According to PBEsol, a (0 1 0)-oriented surface of orthorhombic TiNbO4 (#65) (13.5 Å film) has a surface energy of 0.57 J/m2.